Ge3 Ni5 Pt3 Si5 [Cm], Ag_{Ni} (next to 3 Ge, 3 Ni, 1 Pt and 3 Si), 1 in 10
functional: HSE06 hybrid DFT
remark: doubtful: it includes the strain energy of another functional's geometry
substitution energy: 2.46 eV

Ga7BAs4Sb4 [P1], Si substituting for As (site 1 of 4), 1 in 8
functional: HSE06 hybrid DFT
remark: doubtful: the cell isn't fully relaxed
calculated largest gap near E_F: 0.280 eV
calculated energy gap between occupied and unoccupied states: 0.000 eV

KLiS (potassium lithium sulfide) [P4/nmm], (100) facet, 4.3 Å film
functional: HSE06+BSE
binding energy E_bind of the lowest momentum-direct exciton: 1.611 eV
lowest dipole-allowed exciton energy: 1.067 eV

ordered GaSe0.5S0.5 [R3m]
functional: DFT-LDA
m_h* (harmonic average over directions): 0.273 m0

FeCoPt intermetallic [Imm2]
functional: EAM (force field)
bulk modulus: 194 GPa

La3Pd2CuIn3 [P31m], neutral In vacancy, 27-atom cell, from the pure elements
functional: r2SCAN meta-GGA
formation energy E_f: 1.89 eV

Tl2ReCl6 (thallium rhenium chloride) [Fm-3m], (111) facet, 22.5 Å film
functional: BLYP
remark: not the ground state; doubtful: it includes the strain energy of another functional's geometry
surface energy per unit area: 0.05 J m⁻²

CsPbTlCl6 (cesium lead thallium chloride) [P312], (11-20) facet, 3.6 Å film
functional: r2SCAN meta-GGA
surface energy per unit area: 0.14 J m⁻²

O4 Sb1 Sc1 [P21/c]
functional: DFT (PBEsol)
remark: without LO-TO splitting
top zone-centre optical mode: 745 1/cm

Pt2 S2 Se4 Ta1 [Cm], neutral V_{Pt} (next to 1 S and 5 Se), 27-atom cell, from the pure elements
functional: r2SCAN meta-GGA
remark: doubtful: it includes the strain energy of another functional's geometry
formation energy E_f: 1.63 eV

IrSnSe4 (iridium tin selenide) [C2/m], 2D sheet, 1 layer
functional: DFT-LDA
work function: 5.89 eV

O7 P2 Pd2 [C2/c], Ga_{Pd} (site 2 of 2), 1 in 8
functional: r²SCAN+rVV10
total magnetization of the cell: 1 μ_B
maximum site-projected spin moment: 0.762 μ_B

Y4Sc2O9 [P21/c]
functional: DFT (PBEsol)
static k value: 23.6

LiLuSTe [P3m1], (11-20) surface, 12.2 Å film
functional: TASK
valence band maximum below the vacuum level: 5.29 eV

Ca5Ag intermetallic [P4/mmm], (110) facet, 10.7 Å film
functional: DFT (PBEsol)
remark: doubtful
DOS within ~0.2 eV of E_F: 1.094 states/eV per atom

Mg3MoN3 (magnesium molybdenum nitride) [Cmcm], (001) facet, 11.1 Å film
functional: r²SCAN+SOC
DOS within ~0.2 eV of E_F: 0.198 states/eV per atom